Relaxed structures from a DFT study of Ca on Hf's site next to N on O's site in HfO2 (P21/c); on the O site with 4 Hf at a mean 2.20 Å

They can include metastable forms, forms that only their symmetry keeps from distorting, and reference structures, such as a clean host or a free molecule. Many lattices were held, and may come from another functional. Learned potentials proposed many of the starting structures, and made any amorphous part.

A supercell with the defect (1 Ca, 47 Hf, 1 N and 95 O atoms, charge -2, net moment 1 μB), relaxed in HSE06:
144
Lattice="-4.2489 10.3633 -5.2169 4.2489 10.3633 5.2169 11.0918 -5.1816 -5.2374" pbc="T T T"
Ca 7.745 5.327 -8.92
O 6.057 6.585 -7.86
O 6.534 3.739 -7.688
O 6.674 9.056 -7.727
O 8.472 0.859 -7.034
O 3.326 6.016 -7.013
O 8.474 11.243 -7.035
O 8.516 6.07 -6.88
Hf 5.097 4.976 -6.771
Hf 5.082 10.143 -6.761
Hf 7.29 2.365 -6.319
Hf 2.193 7.548 -6.31
Hf 7.301 7.532 -6.32
O 9.021 -1.721 -6.034
O 9.01 3.439 -6.032
O 3.906 3.459 -6.029
O -1.201 8.634 -6.03
O 3.917 8.623 -6.044
O 9.021 8.659 -6.025
N 10.713 -3.843 -5.466
O 10.845 1.282 -5.35
O 5.729 1.259 -5.345
O 0.646 6.414 -5.343
O 5.73 6.427 -5.303
O 10.873 6.452 -5.329
O 0.624 11.612 -5.336
O 5.72 11.618 -5.343
O 10.844 11.585 -5.346
O 6.219 3.93 -5.103
O 1.115 9.103 -5.119
O 6.207 9.116 -5.117
O -2.175 12.21 -4.462
O 8.029 1.732 -4.405
O 2.927 6.921 -4.41
O 8.012 6.952 -4.369
O 2.924 12.095 -4.415
O 8.027 12.081 -4.425
Hf 9.756 2.81 -4.158
Hf -0.491 13.172 -4.154
Hf 9.755 13.17 -4.156
Hf 9.784 -2.391 -4.112
Hf 4.654 2.817 -4.149
Hf -0.443 7.984 -4.128
Hf 4.656 7.99 -4.147
Hf 9.761 7.984 -4.15
Hf 4.644 13.166 -4.148
Hf 6.872 0.217 -3.696
Hf 11.985 0.226 -3.713
Hf 1.762 5.396 -3.695
Hf 6.869 5.405 -3.702
Hf 11.981 5.404 -3.715
Hf 1.749 10.571 -3.687
Hf 6.873 10.574 -3.707
Hf 11.989 10.572 -3.715
Hf 6.869 15.767 -3.703
O 8.589 -0.84 -3.422
O 3.492 4.333 -3.434
O 8.592 4.331 -3.436
O -1.475 9.447 -3.355
O 3.503 9.52 -3.44
O 8.596 9.503 -3.424
O 3.481 14.681 -3.428
O 8.57 14.689 -3.444
O 10.413 11.644 -2.754
O 5.303 1.341 -2.729
O 10.408 1.339 -2.739
O 0.194 6.514 -2.718
O 5.307 6.531 -2.718
O 10.402 6.507 -2.737
O 0.207 11.709 -2.714
O 5.314 11.7 -2.739
O 5.29 16.884 -2.734
O 5.785 -1.339 -2.507
O 10.884 3.843 -2.519
O 0.675 3.86 -2.503
O 5.788 3.851 -2.505
O 0.793 9.021 -2.482
O 5.794 9.028 -2.509
O 10.9 9.007 -2.51
O 0.676 14.222 -2.485
O 5.776 14.205 -2.507
O 2.509 0.864 -1.824
O 7.598 0.857 -1.796
O 7.598 6.03 -1.792
O 12.707 6.041 -1.834
O 2.508 6.058 -1.815
O 2.518 11.242 -1.81
O 7.611 11.222 -1.81
O 2.502 16.4 -1.807
Hf 4.215 -0.222 -1.53
Hf -0.891 4.962 -1.512
Hf 4.235 4.979 -1.534
Hf 9.33 4.967 -1.541
Hf -0.916 10.146 -1.529
Hf 9.34 10.145 -1.546
Hf 4.226 10.153 -1.543
Hf -0.901 15.326 -1.521
Hf 4.218 15.326 -1.533
Hf 1.349 2.375 -1.081
Hf 6.431 2.377 -1.085
Hf 11.53 2.371 -1.101
Hf 1.336 7.565 -1.088
Hf 6.444 7.559 -1.089
Hf 11.567 7.551 -1.089
Hf 1.324 12.738 -1.085
Hf 6.45 12.743 -1.094
Hf 1.312 17.926 -1.079
O 8.162 3.445 -0.827
O 3.086 3.491 -0.841
O 13.195 3.471 -0.82
O 3.074 8.635 -0.818
O 8.164 8.629 -0.824
O 3.051 13.821 -0.809
O 4.876 6.443 -0.11
O 9.975 6.437 -0.132
O 4.885 11.618 -0.136
O 0.157 19.365 -0.002
O 5.376 3.936 0.105
O 10.448 3.93 0.1
O 0.238 3.983 0.112
O 0.232 9.112 0.112
O 5.37 9.113 0.09
O 10.459 9.119 0.098
O 0.252 14.277 0.12
O 5.36 14.279 0.108
O 2.074 6.914 0.8
O 7.176 6.913 0.804
O 12.24 6.952 0.827
O 2.084 12.078 0.799
O 7.184 12.093 0.795
O 2.068 17.259 0.799
Hf 3.798 7.989 1.068
Hf 8.903 7.988 1.07
Hf 3.793 13.169 1.082
Hf 6.004 5.395 1.531
Hf 6.009 10.583 1.511
O 2.634 4.358 1.797
O 2.602 9.481 1.776
O 7.738 9.5 1.787
O 2.616 14.666 1.812
O 4.442 6.528 2.499
O 4.449 11.696 2.451
O 4.942 9.025 2.672
Hf 3.348 10.091 3.678
